crystal & symmetry & system & theory & remark & result & lab value \\
\hline
Sr2RuGa & R3m & - & r2SCAN & - & density of states within about 0.2 eV of the Fermi level 0.777 states/eV per atom; mean Fermi velocity 3.946 10⁵ m/s & - \\
AgTi$_{2}$ & I4/mmm & -1.5% strain along the [001] axis, no transverse cell relaxation & HSE12s & - & density of states within about 0.2 eV of the Fermi level 0.374 states/eV per atom; mean Fermi velocity 5.202 10⁵ m/s; energy relative to the unstrained cell 1.782 meV/atom; uniaxial stress, positive in tension -2.156 GPa & - \\
Ga4N2PAs & Pm & - & PBEsol & - & density of states within about 0.2 eV of the Fermi level 0.112 states/eV per atom & - \\
Pd$_{5}$GeSi$_{4}$ & P4/mmm & - & LDA & doubtful & density of states within about 0.2 eV of the Fermi level 0.367 states/eV per atom & - \\
WRu2Zn & P4/mmm & - & r2SCAN+D3(BJ)-ATM+SOC & - & density of states within about 0.2 eV of the Fermi level 0.485 states/eV per atom; mean Fermi velocity 3.915 10⁵ m/s & - \\
Nb$_{2}$VCN$_{2}$ & I4/mmm & at the lattice parameters of TiNb$_{2}$CN$_{2}$ & HSE06 & - & density of states within about 0.2 eV of the Fermi level 0.366 states/eV per atom & - \\
VW & P4/nmm & - & WC & - & density of states within about 0.2 eV of the Fermi level 0.854 states/eV per atom; mean Fermi velocity 5.110 10⁵ m/s & - \\
MnCo2Al & Fm-3m & +1.6% biaxial strain in the (001) plane & r2SCAN-L & - & density of states within about 0.2 eV of the Fermi level 0.565 states/eV per atom; mean Fermi velocity 1.695 10⁵ m/s; spin polarisation near the Fermi level 65.29 %; largest spin moment on one atom 2.762 μB; energy relative to the unstrained cell 1.727 meV/atom; mean in-plane stress, positive in tension 3.631 GPa & - \\
SnRh$_{2}$Ba & R$\bar{3}$m & - & PBEsol & - & density of states within about 0.2 eV of the Fermi level 0.702 states/eV per atom; mean Fermi velocity 4.383 10⁵ m/s & - \\
AlB2-type WB$_{2}$ & P6/mmm & - & LDA & - & density of states within about 0.2 eV of the Fermi level 0.452 states/eV per atom; mean Fermi velocity 7.336 10⁵ m/s & - \\
Cu$_{2}$PbO$_{3}$ & Cmmm & - & LDA & - & density of states within about 0.2 eV of the Fermi level 0.334 states/eV per atom & - \\
Al$_{4}$BP$_{4}$Sb & R3m & at 3 gigapascals & optPBE-vdW & - & density of states within about 0.2 eV of the Fermi level 0.125 states/eV per atom & - \\
InAg$_{2}$PdCo & P3m1 & - & r2SCAN & - & density of states within about 0.2 eV of the Fermi level 0.495 states/eV per atom; spin polarisation near the Fermi level -25.52 %; largest spin moment on one atom 2.090 μB & - \\
AlTiIn$_{2}$Sb$_{2}$P$_{2}$ & P1 & - & r2SCAN+rVV10 & - & density of states within about 0.2 eV of the Fermi level 0.146 states/eV per atom; spin polarisation near the Fermi level 99.87 %; largest spin moment on one atom 0.827 μB & - \\
FeLaSi$_{3}$ & I4mm & - & PBEsol & - & density of states within about 0.2 eV of the Fermi level 0.442 states/eV per atom; shear modulus (Hill average) 75.36 GPa; Young's modulus (Hill average) 187.7 GPa; elastic constant C11 219.9 GPa; elastic constant C12 62.63 GPa; elastic constant C13 80.80 GPa & - \\
L10 FeNi & - & +1.5% equibiaxial strain in (110) & r2SCAN & - & density of states within about 0.2 eV of the Fermi level 0.617 states/eV per atom; spin polarisation near the Fermi level -51.72 %; largest spin moment on one atom 2.963 μB & unstrained Fe0.5Ni0.5 (alloy, Fm-3m): ordered moment = 2.6 μB (for Fe, neutron diffraction and magnetometry) \\
InPd$_{3}$ & Pmm2 & at the lattice parameters of Pd$_{3}$Ag & LDA & - & density of states within about 0.2 eV of the Fermi level 0.600 states/eV per atom; mean Fermi velocity 4.466 10⁵ m/s & - \\
PdWP2 & P63/mmc & on the lattice of NiWP2 & LDA & - & density of states within about 0.2 eV of the Fermi level 0.233 states/eV per atom & - \\
LuCuGe & P63/mmc & - & r2SCAN+SOC & - & density of states within about 0.2 eV of the Fermi level 0.265 states/eV per atom & - \\
Ti$_{4}$GeC$_{2}$Sb & P$\bar{6}$m2 & - & HSE06 & - & density of states within about 0.2 eV of the Fermi level 0.437 states/eV per atom & - \\
ZnHf$_{4}$O$_{2}$S & P$\bar{6}$m2 & - & vdW-DF2 & - & density of states within about 0.2 eV of the Fermi level 0.653 states/eV per atom & - \\
Fe$_{4}$NiCo$_{3}$ & Im$\bar{3}$m & - & r2SCAN & - & density of states within about 0.2 eV of the Fermi level 0.809 states/eV per atom; spin polarisation near the Fermi level -66.97 %; largest spin moment on one atom 3.103 μB & - \\
B2 RuV & Pm$\bar{3}$m & ε$_{biax}$ = +3% in the (110) plane, all other strains zero & GW (G0W0@PBE) & - & density of states within about 0.2 eV of the Fermi level 1.934 states/eV per atom; mean Fermi velocity 2.354 10⁵ m/s & - \\
ZnPtBa & P6$_{3}$/mmc & - & r2SCAN-L & doubtful & density of states within about 0.2 eV of the Fermi level 0.455 states/eV per atom & - \\
HfVGa & Imma & - & PBEsol & - & density of states within about 0.2 eV of the Fermi level 0.920 states/eV per atom; shear modulus (Hill average) 81.46 GPa; Young's modulus (Hill average) 206.9 GPa; Drude plasma energy (mean over directions) 3.247 eV; resistivity times mean free path, ρλ (mean over directions) 13.21 10⁻¹⁶ Ω m²; Poisson's ratio (Hill average) 0.270 & - \\
SnInMg$_{2}$Sr & I4mm & - & PBEsol & - & density of states within about 0.2 eV of the Fermi level 0.263 states/eV per atom; shear modulus (Hill average) 27.66 GPa; Young's modulus (Hill average) 67.71 GPa; elastic constant C11 70.61 GPa; elastic constant C12 23.67 GPa; elastic constant C13 23.27 GPa & - \\
ScInSnAl & Pmmm & - & WC & - & density of states within about 0.2 eV of the Fermi level 0.453 states/eV per atom & - \\
Cd2GaAl2 & P2/m & - & PBEsol & - & density of states within about 0.2 eV of the Fermi level 0.398 states/eV per atom; Drude plasma energy (mean over directions) 10.09 eV; resistivity times mean free path, ρλ (mean over directions) 6.739 10⁻¹⁶ Ω m² & - \\
Zr$_{2}$Ge & I4/mcm & - & mBEEF & - & density of states within about 0.2 eV of the Fermi level 0.460 states/eV per atom & - \\
Pb$_{2}$CdAs$_{2}$ & R$\bar{3}$m & at the lattice parameters of CdSn$_{2}$As$_{2}$ & rVV10 & - & density of states within about 0.2 eV of the Fermi level 0.285 states/eV per atom & - \\
Sn$_{2}$ZnCuBa$_{2}$ & P$\bar{6}$m2 & - & TM & - & density of states within about 0.2 eV of the Fermi level 0.493 states/eV per atom & - \\
Al$_{2}$NbCu & P4/mmm & at the lattice parameters of TiNbAl$_{2}$ & PBEsol & - & density of states within about 0.2 eV of the Fermi level 0.311 states/eV per atom; mean Fermi velocity 5.361 10⁵ m/s & - \\